When the (100) surface plane of θ-aluminum oxide (11.6 Å film) is calculated with PBE0@PBE, the ionization energy is 8.70 eV.